First-principles data

Crystal; Case; Theory; Remark; Result
GaAs; vacancy-zinc pair (VAs–ZnGa), overall spin moment 1 μB when the defect charge is -1, 0 μB when it is -2; HSE06; one charge is never the lowest (negative U); "transition level above valence band (-1/-2) 1.08 eV; transition level below conduction band (-1/-2) 0.27 eV"
interstitial O near the interface of orthorhombic Hf0.5Zr0.5O2(100) on amorphous Al2O3; 0.6 Å into the orthorhombic Hf0.5Zr0.5O2 from interface 1, bonded to 1 Al + 1 Hf + 1 O + 1 Zr at charge +2, bonded to 1 Al + 1 Hf + 1 Zr at charge -2; HISS; "one site in one model; a metastable level in HSE06; the defect moves or rebonds away from this site; the same calculation in HSE06 missed its lab check"; "transition level above valence band of orthorhombic Hf0.5Zr0.5O2 (+2/+1) 2.10 eV; transition level above valence band of orthorhombic Hf0.5Zr0.5O2 (0/-1) 3.54 eV; transition level above valence band of orthorhombic Hf0.5Zr0.5O2 (-1/-2) 2.67 eV"